DFT results

| formula | symmetry | case | method | remark | result |
|---|---|---|---|---|---|
| Fe3NiN | Pm-3m | +0.75% uniaxial strain along [110] | MACE-MPA-0 (machine-learned potential) | - | energy relative to the unstrained structure 0.442 meV/atom; stress along the uniaxial loading direction (positive for tension) 1.746 GPa |
| TiWAs₂ | Imm2 | (010) plane strained biaxially by +0.5% | optB88-vdW | - | energy relative to the unstrained structure 0.573 meV/atom; ⟨σ∥⟩ (tension positive) 1.141 GPa |
| CaZrCo₄Si₄ | C2/m | uniaxially strained by -2.25% along [010] | PBEsol | - | energy relative to the unstrained structure 4.687 meV/atom; stress along the uniaxial loading direction (positive for tension) -4.562 GPa |
| Y₅Si₃C | P6₃/mcm | uniaxially strained by +3.6% along [1-100] | MACE-MPA-0 (machine-learned potential) | - | energy relative to the unstrained structure 8.935 meV/atom; stress along the uniaxial loading direction (positive for tension) 3.571 GPa |
| SnSb₂Te₄ | R-3m | (0001) plane strained biaxially by -0.8% | rev-vdW-DF2 | - | energy relative to the unstrained structure 0.894 meV/atom; ⟨σ∥⟩ (tension positive) -0.546 GPa |
| YSc₂N₃ | P-3m1 | uniaxially strained by +2% along [0001] | PBE | - | energy relative to the unstrained structure 5.255 meV/atom; stress along the uniaxial loading direction (positive for tension) 6.937 GPa |
| PtCuSn₂ | Pnnm | (001) plane strained biaxially by -1.5% | PET-OMAD-S (machine-learned potential) | - | energy relative to the unstrained structure 4.347 meV/atom; ⟨σ∥⟩ (tension positive) -2.501 GPa |
| δ-molybdenum mononitride | P6₃mc | (0001) plane strained biaxially by +1% | PET-OMat-S (machine-learned potential) | - | energy relative to the unstrained structure 3.141 meV/atom; ⟨σ∥⟩ (tension positive) 4.997 GPa |
| LiAg₂Al | P4/mmm | +1.5% biaxial (001) strain at constant perpendicular cell length | MACE-MPA-0 (machine-learned potential) | - | energy relative to the unstrained structure 2.942 meV/atom; ⟨σ∥⟩ (tension positive) 1.890 GPa |
| hessite (silver telluride) | - | (001) plane strained biaxially by +3% | PET-OMat-S (machine-learned potential) | - | energy relative to the unstrained structure 8.361 meV/atom; ⟨σ∥⟩ (tension positive) 1.829 GPa |
| NbMn | R-3m | shear strain of +1.5% between the [1-100] and [0001] directions | PET-MAD-S 1.6 (machine-learned potential) | - | energy relative to the unstrained structure 0.506 meV/atom; shear component of the stress tensor 0.649 GPa |
| TiWSi4 | Amm2 | -1.2% biaxial strain in the (001) plane | PET-OMat-S (machine-learned potential) | - | energy relative to the unstrained structure 3.599 meV/atom; ⟨σ∥⟩ (tension positive) -3.422 GPa |
| Al₂AsP | P3m1 | (10-10) plane strained biaxially by +1.5% | GFN1-xTB (tight binding) | - | energy relative to the unstrained structure 3.827 meV/atom; ⟨σ∥⟩ (tension positive) 1.873 GPa |
| Sr3Ge2As4 | P21/c | +2% biaxial strain in the (001) plane | PBEsol | - | energy relative to the unstrained structure 4.628 meV/atom; ⟨σ∥⟩ (tension positive) 1.389 GPa |
| zinc-blende indium antimonide | F-43m | uniaxially strained by +1.6% along [111] | LDA | - | energy relative to the unstrained structure 1.900 meV/atom; stress along the uniaxial loading direction (positive for tension) 1.139 GPa |
| Sr₂PtO₂S₂ | Imm2 | +1% strain along [001], no Poisson relaxation | PBE | - | energy relative to the unstrained structure 0.863 meV/atom; stress along the uniaxial loading direction (positive for tension) 1.608 GPa |
| MnFe2Co2 | Fmmm | +2.25% biaxial strain in the (001) plane | MEAM (force field) | doubtful: it relaxed to a cell whose proportions differ from the given one's by over 8% | energy relative to the unstrained structure 9.506 meV/atom; ⟨σ∥⟩ (tension positive) 5.622 GPa |
| In₂Ga₄PAs₅ | Pm | (001) plane strained biaxially by +2.4% | PBE | - | energy relative to the unstrained structure 10.72 meV/atom; ⟨σ∥⟩ (tension positive) 2.824 GPa |
| Pu2C3-type lanthanum sesquicarbide | - | (001) plane strained biaxially by -1.6% | PET-MAD-S 1.6 (machine-learned potential) | - | energy relative to the unstrained structure 5.421 meV/atom; ⟨σ∥⟩ (tension positive) -3.271 GPa |
| Ta₃NbV₂N₆ | P321 | (0001) plane strained biaxially by -1.6% | PET-OMat-S (machine-learned potential) | - | energy relative to the unstrained structure 10.76 meV/atom; ⟨σ∥⟩ (tension positive) -10.18 GPa |
| Ni₂PAs | Amm2 | uniaxially strained by +3% along [010] | PET-OMat-S (machine-learned potential) | - | energy relative to the unstrained structure 4.839 meV/atom; stress along the uniaxial loading direction (positive for tension) 3.952 GPa |
| MnCo₄Ni₃ | P-4m2 | (100) plane strained biaxially by +1.6% | MEAM (force field) | - | energy relative to the unstrained structure 4.066 meV/atom; ⟨σ∥⟩ (tension positive) 3.564 GPa |
| Pd4SiGe3 | I4mm | -1.6% uniaxial strain along [100] | MACE-MPA-0 (machine-learned potential) | - | energy relative to the unstrained structure 1.759 meV/atom; stress along the uniaxial loading direction (positive for tension) -2.292 GPa |
| Al₂NP | P3m1 | (0001) plane strained biaxially by +1.5% | r²SCAN | - | energy relative to the unstrained structure 5.086 meV/atom; ⟨σ∥⟩ (tension positive) 3.544 GPa |